Computed values

Task: estimate the B2GP-PLYP-D3(BJ)//ωB97X-D3(BJ) result for the gas-phase dissociation As(NHMe)3 → As(NHMe)2 + NHMe (remark: not checked against measurements).
Answer: bond dissociation energy at 0 K 2.74 eV

Task: estimate the RPBE on r2SCAN geometries result for a single interstitial Pd atom in a-Pd80Si20 (optimized from starting points in the largest free-volume pockets, avg. over sites) (remark: not checked against measurements; a learned potential made the glass).
Answer: incorporation energy with respect to bulk Pd 0.41 eV

Task: estimate the r2SCAN result for an O atom (bonded to 2 In and 1 Ga; 2.70 Å from the defect) at an O vacancy (charge 0; the missing O was bonded to 3 In; nearest metals In at 1.7 Å, In at 2.0 Å, In at 2.2 Å, In at 3.2 Å and In at 3.3 Å) in amorphous In-Ga oxide (In:Ga = 2:1) (remark: not checked against measurements; a learned potential made the glass; with the core hole its sign may differ).
Answer: O 1s XPS binding energy shift (initial-state approximation) referenced to the mean of all O sites in the defect-free film 0.19 eV and initial-state O 1s core-level binding energy shift relative to the same atom in the defect-free structure 0.25 eV

Q: What does r2SCAN+rVV10 give for the reaction Al-O + NH3 → Al-NH2 + H-O of one molecule with one Al-O bond in non-crystalline Al3O3N (at one 1.86 Å bond picked as typical, with the attacked Al bonded to 5 O and 1 N, and the leaving O to 3 Al at angles of 129° and 140° to the bond, before the molecule comes) (remark: a learned potential made the glass)?
A: The partial charge of the attacked aluminum from Bader analysis is 2.51 e and the Bader effective charge of the departing O atom is -1.66 e.

Q: What does r2SCAN+rVV10 on r2SCAN geometries give for one impact of a neutral 25 eV Ar atom on two-dimensional WS2 monolayer (polar angle 0°, aim offset 0.1 Å from the middle of the largest open gap between the top atoms, incoming line 1.73 Å from S (top) and 1.87 Å from S (top), 0 K substrate, at the moment the projectile feels the largest force) (remark: not checked against measurements; one trajectory, not a mean)?
A: The potential energy relative to the slab at rest and the projectile at infinity is 11.10 eV.

Task: estimate the RPBE result for N diffusion along the bcc Mo Σ3[1-10](111) STGB (remark: the same calculation in r2SCAN missed its lab check).
Answer: activation energy Q for diffusion parallel to [1-10], incl. any defect formation 1.79 eV, activation energy Q for diffusion parallel to [11-2], incl. any defect formation 1.81 eV, activation energy difference relative to bulk diffusion, along the easiest direction 1.10 eV and lowest grain-boundary diffusion activation energy relative to bulk, including the segregation energy -1.14 eV

Task: estimate the r2SCAN on r2SCAN+rVV10 geometries result for a C atom (in C2H6Al; bonded to 3 H and Al; one of 2 alike) of the adsorbed product of the step Ge-H* + AlMe3 → Ge-AlMe2* + CH4 on Ge(100)-(2×1), with one H on each dimer atom (coverage 0.78 per nm²) (remark: the product may have lower forms).
Answer: net Bader charge of the carbon atom in the ground state -0.66 e, Bader charge of C with the core hole (hole charge included) -1.38 e and extra electrons in the adsorbate's Bader volumes with the core hole relative to the ground state (overestimate of charge transfer) 0.25

Task: estimate the rev-vdW-DF2 result for an ordered monolayer of the thiol C4H10S (R-SH → RS* + H*, R = butyl, H* on a surface anion) on clean rutile GeO2(110) (remark: this kind of calculation missed its lab check; sensitive to the slab's thickness; at one density or more, not every molecule is bonded to the surface; at one density or more, protons moved, so the layer isn't quite the equation's product).
Answer: molecular areal density of lowest energy per molecule (candidates 2.8, 3.74 and 4.2) 2.80 molecules/nm²

Task: estimate the PBEsol result for the Fe interstitial in c-boron nitride (q = -1, spin S = 1/2) (remark: from a small supercell, whose images affect the defect strongly).
Answer: nearest-neighbor Fe–N distance 1.71 Å, radial distance R of the 2 nearest B atoms from Fe 1.83 Å, Fe–N distance (2nd to 3rd nearest N atoms) 1.83 Å, d(Fe–B) for the 3rd nearest B atom 1.85 Å, 4th shortest Fe–N interatomic distance 1.92 Å and 4th shortest Fe–B interatomic distance 2.05 Å

Task: estimate the LAK on r2SCAN geometries result for Zn2SnO4 (P4122) with Cl on 1.56% of the O sites (7.7×10²⁰ cm⁻³) (periodic array of neutral dopants, site beside 3 Zn and 1 Sn, at the undoped r2SCAN lattice, no spin-orbit coupling) (remark: the same calculation in HSE06 missed its lab check).
Answer: conductivity effective mass along c (pristine host, rigid-band model, same electron density) 0.403 mₑ and conductivity effective mass perpendicular to c (pristine host, rigid-band model, same electron density) 0.398 mₑ

Task: estimate the HSE06 result for a pair made of Zr-site Sc and Zr-site Ti in m-zirconia (charge 0, spin 1/2, about C1 symmetry, nucleus: Ti with 7 O at 1.81 to 2.44 Å, part of the defect, 4.21 Å from the atom with the most spin) (remark: transition-metal guests' couplings missed their lab check; a lower, rearranged state exists).
Answer: ⁴⁷Ti isotropic hyperfine coupling constant -0.01 MHz and axial component of the ⁴⁷Ti hyperfine tensor, (A∥ − a_iso)/2 -0.05 MHz

Task: estimate the rev-vdW-DF2//r2SCAN+rVV10 result for the etch step (*Si)3CF + HF(g) → (*Si)2CHF + *SiF (HF breaking the C-Si back bond) on F-terminated 4H-SiC(000-1) (one F per surface C atom) (simulation cell of 0.98 nm²) (remark: not checked against measurements; on the hexagonally stacked one of this polytype's two terraces).
Answer: reactant adsorption energy (negative if bound) -0.08 eV

Q: What does PBE0-D3(BJ)//ωB97X-D3(BJ) give for the gas-phase reaction of VOCl3 with SiH3N(CH3)2 to give VO(N(CH3)2)Cl2 and SiH3Cl (remark: not checked against measurements)?
A: The enthalpic barrier at 298 K from infinitely separated reactants along the singlet reaction path is 15.0 kJ/mol.

Q: What does rev-vdW-DF2 give for the reaction Ta(CH3C(CH2)(CH3)N)(N(CH3)2)3* → Ta(N(CH3)2)3* + CH3C(CH2)(CH3)N* on N-terminated ε-TaN(10-11) (remark: this method missed its lab check)?
A: The intrinsic activation energy of the surface step, from the adsorbed reactant is 1.50 eV.

Q: What does HSE06 give for polar orthorhombic (Pca21) HfO2 with Sc on 12.5% of the cation sites and W on 6.25% of the cation sites (stress-free, one quasi-random Hf26Sc4W2O64 cell, single domain, axis 1 the long one and 3 along the polarization as counted from fluorite) (remark: not checked against measurements)?
A: The elastic modulus C44 is 91 GPa, the elastic modulus C55 is 73 GPa and the elastic modulus C66 is 116 GPa.

Q: What does DD-r2SCAN give for a pair made of substitutional Mg and a lattice vacancy in diamond (carbon) (lowest-energy structure taken separately for each charge)?
A: The relaxation volume of the defect with charge -2, electron chemical potential at the VBM is 6.4 Å^3, the relaxation volume in charge state -2 with the Fermi level at the conduction band minimum is 4.6 Å^3, the strain derivative of the defect formation energy, dE_f/dε, for biaxial tension in the (001) plane, q = -2, E_F at the VBM is -333 meV/%, the dE_f/dε for uniaxial stress ∥ [110] (ε > 0 in tension, q = -2, E_F = E_VBM, min. over orientations) is -255 meV/% and the max. dE_f/dε over orientations (uniaxial stress ∥ [110], tensile ε > 0, q = -2, E_F = E_VBM) is -75 meV/%.

Q: What does r2SCAN give for missing O atom with H added, near the boundary of amorphous HfO2 on amorphous SiO2 (model 2) (distance from interface 1 into the amorphous HfO2: 1.0 Å) (remark: one site in one model; a lower structure may be missing; the passivant doesn't stay bonded at the defect; a nearby site is lower; a lower state of another sort isn't counted; its depth differs with its charge; not checked against measurements)?
A: The hydrogen binding energy with respect to interstitial H 5.0 Å into amorphous HfO2 (positive = bound), Fermi level at the valence-band maximum of amorphous HfO2 is 0.13 eV.

Task: estimate the LAK on r2SCAN geometries result for an O atom (bonded to 1 Ga and 3 Zn; 3.32 Å from the defect) at interstitial H (charge -1; as a hydroxyl; nearest metals Zn at 2.4 Å, Zn at 2.5 Å, Ga at 2.6 Å, Zn at 2.7 Å and Ga at 3.2 Å) in Ga-Zn-O in the amorphous phase (Ga:Zn at. ratio 1:2) (remark: such values missed their lab check; a learned potential made the glass; the structure isn't a minimum in HSE06; metals trap two of the electrons, and in HSE06 such forms are almost never as stable as charge +1; includes a lasting rearrangement of the glass).
Answer: electric quadrupole coupling constant C_Q of the O-17 nucleus -2.60 MHz

Q: What does r2SCAN give for interstitial W in monoclinic HfO2 (space group P21/c) (charge 0) (remark: such values missed their lab check; the ground state's spin is unsure)?
A: The O 1s ΔBE (initial state, defective minus perfect crystal, 2-atom average at 2.1 Å from the defect center) is 0.62 eV, the initial-state O 1s core-level binding energy shift relative to pristine bulk for an atom 2.2 Å from the defect center (3rd highest value among 3 inequivalent site types at that distance) is 0.53 eV, the O 1s BE shift vs. defect-free bulk in the initial-state approximation (single atom 2.2 Å from the defect centre, 2nd highest in value of 3 environments at this distance) is 0.59 eV, the initial-state O 1s core-level binding-energy shift relative to the perfect crystal (single atom 2.2 Å from the defect center, highest value among 3 inequivalent sites at that distance) is 0.69 eV, the initial-state O 1s BE shift vs. pristine bulk (one atom, 2.3 Å from defect center) is 0.58 eV and the initial-state O 1s BE shift vs. pristine bulk (one atom, 3.0 Å from defect center) is -0.21 eV.

Q: What does r2SCAN give for Zn2SnO4 (P4122) with Ti on 12.5% of the Sn sites (1.5×10²¹ cm⁻³) (periodic array of neutral dopants, at the undoped r2SCAN lattice, no spin-orbit coupling) (remark: not checked against measurements)?
A: The host-band free-carrier count per dopant is 0.00.

Task: estimate the rev-vdW-DF2 result for the band of the umbrella of CH3 bonded to N (3 modes per cell) at the reacting site after the step SiMe2(NMe2)2 → SiMe2(NMe2)* + NMe2* on adsorbate-free (0001) surface of the α polymorph of Al2O3 (in-plane cell area of 1.4 nm²) (remark: such values missed their lab check in r2SCAN+rVV10; other bonds also changed, which the equation doesn't show; the product may have lower forms).
Answer: harmonic vibrational frequency (intensity-weighted average) 1389 1/cm

Q: What does r2SCAN give for a Ga atom (bonded to 4 O; 2.53 Å from the defect) at interstitial H (charge -1; as a hydroxyl; nearest metals Ga at 2.3 Å, Ga at 2.5 Å, Ga at 2.6 Å, Ga at 2.7 Å and Ga at 2.7 Å) in In-Ga-O in the amorphous phase (In:Ga at. ratio 1:5) (remark: such values missed their lab check; a learned potential made the glass; metals trap two of the electrons, and in HSE06 such forms are almost never as stable as charge +1; includes a lasting rearrangement of the glass)?
A: The C_Q(⁷¹Ga) is -15.3 MHz and the η_Q is 0.55.

Q: What does rev-vdW-DF2 give for H2 adsorbed on the MeCp-precovered Ru(0001) surface (2.5 MeCp/nm²) (in-plane cell area 1.59 nm²) (remark: an adsorbed state may be short-lived)?
A: The q_ads (Bader) is -0.11 e, the ΔΦ (after minus before adsorption) is -0.05 eV and the upper end of the adsorbate's harmonic vibrational spectrum is 2013 1/cm.

Q: What does PBEsol on r2SCAN geometries give for a single interstitial La atom in a-Ti47N33O20 (optimized from starting points in the largest free-volume pockets, avg. over sites) (remark: not checked against measurements; a learned potential made the glass; the glass settled further at some sites)?
A: The incorporation energy with respect to bulk La is -1.44 eV.